{"formula": "NiNb2B2", "sg": "Cmmm", "xc": "r2SCAN", "free-carrier plasma energy without interband screening [eV]": 3.44, "minimum unscreened ħω_p over polarizations [eV]": 3.15, "lowest plasmon frequency [eV]": 21.45, "solar absorptance of an opaque sample [%]": 45, "luminous transmittance of a 10 nm thick film [%]": 20, "bandwidth of hyperbolic dispersion [eV]": 0.00}
{"formula": "Y3Pt2Si3", "sg": "Cmcm", "xc": "r2SCAN", "free-carrier plasma energy without interband screening [eV]": 2.76, "minimum unscreened ħω_p over polarizations [eV]": 2.00, "lowest plasmon frequency [eV]": 15.84, "solar absorptance of an opaque sample [%]": 51, "luminous transmittance of a 10 nm thick film [%]": 31, "bandwidth of hyperbolic dispersion [eV]": 0.00}
{"formula": "InPt7As2", "sg": "I4/mmm", "xc": "r2SCAN", "free-carrier plasma energy without interband screening [eV]": 4.79, "minimum unscreened ħω_p over polarizations [eV]": 4.62, "lowest plasmon frequency [eV]": 18.51, "Q_LSP (−ε′/ε″) at 633 nm": 0.14, "solar absorptance of an opaque sample [%]": 38, "luminous transmittance of a 10 nm thick film [%]": 21}
{"formula": "CaY2ScAs4", "sg": "P2/m", "xc": "r2SCAN", "free-carrier plasma energy without interband screening [eV]": 3.04, "minimum unscreened ħω_p over polarizations [eV]": 2.85, "lowest plasmon frequency [eV]": 16.13, "solar absorptance of an opaque sample [%]": 62, "luminous transmittance of a 10 nm thick film [%]": 51, "bandwidth of hyperbolic dispersion [eV]": 0.00}
{"formula": "Al2PtMg", "sg": "Cmcm", "xc": "r2SCAN", "free-carrier plasma energy without interband screening [eV]": 6.15, "minimum unscreened ħω_p over polarizations [eV]": 4.38, "lowest plasmon frequency [eV]": 17.61, "Q_LSP (−ε′/ε″) at 633 nm": 0.89, "solar absorptance of an opaque sample [%]": 33, "luminous transmittance of a 10 nm thick film [%]": 39}
{"formula": "Sc4AuSeS2", "sg": "P2/m", "xc": "r2SCAN", "free-carrier plasma energy without interband screening [eV]": 3.28, "minimum unscreened ħω_p over polarizations [eV]": 2.74, "lowest plasmon frequency [eV]": 17.22, "Q_LSP (−ε′/ε″) at 633 nm": 0.25, "solar absorptance of an opaque sample [%]": 47, "luminous transmittance of a 10 nm thick film [%]": 41}
{"formula": "La4Sb3Te", "sg": "I4/mmm", "xc": "r2SCAN+rVV10", "free-carrier plasma energy without interband screening [eV]": 3.01, "minimum unscreened ħω_p over polarizations [eV]": 2.91, "lowest plasmon frequency [eV]": 0.89, "width of the transparent window on the high-energy side of the plasmon [eV]": 0.28, "solar absorptance of an opaque sample [%]": 64, "luminous transmittance of a 10 nm thick film [%]": 40}
{"formula": "GaZnPdMn", "sg": "F-43m", "xc": "r2SCAN", "free-carrier plasma energy without interband screening [eV]": 6.64, "lowest plasmon frequency [eV]": 14.09, "Q_LSP (−ε′/ε″) at 633 nm": 0.40, "solar absorptance of an opaque sample [%]": 40, "luminous transmittance of a 10 nm thick film [%]": 46, "average interband dielectric loss factor ε″ over the 800–2500 nm band": 9.5}
{"formula": "AlMnY2C", "sg": "P4/mmm", "xc": "r2SCAN", "free-carrier plasma energy without interband screening [eV]": 3.06, "minimum unscreened ħω_p over polarizations [eV]": 2.60, "lowest plasmon frequency [eV]": 14.17, "solar absorptance of an opaque sample [%]": 49, "luminous transmittance of a 10 nm thick film [%]": 24, "bandwidth of hyperbolic dispersion [eV]": 0.00}
{"formula": "PdMg11La", "sg": "C2/m", "xc": "r2SCAN", "free-carrier plasma energy without interband screening [eV]": 3.92, "minimum unscreened ħω_p over polarizations [eV]": 3.40, "lowest plasmon frequency [eV]": 11.10, "Q_LSP (−ε′/ε″) at 633 nm": 1.1, "solar absorptance of an opaque sample [%]": 26, "luminous transmittance of a 10 nm thick film [%]": 26}
{"formula": "MgNi3B2", "sg": "P6422", "xc": "r2SCAN", "free-carrier plasma energy without interband screening [eV]": 1.87, "minimum unscreened ħω_p over polarizations [eV]": 1.65, "lowest plasmon frequency [eV]": 20.32, "Q_LSP (−ε′/ε″) at 633 nm": 0.27, "solar absorptance of an opaque sample [%]": 44, "luminous transmittance of a 10 nm thick film [%]": 30}
{"formula": "BiSnAu2Ba", "sg": "I-4m2", "xc": "r2SCAN+rVV10", "free-carrier plasma energy without interband screening [eV]": 4.12, "minimum unscreened ħω_p over polarizations [eV]": 3.23, "lowest plasmon frequency [eV]": 11.22, "Q_LSP (−ε′/ε″) at 633 nm": 0.65, "solar absorptance of an opaque sample [%]": 37, "luminous transmittance of a 10 nm thick film [%]": 44}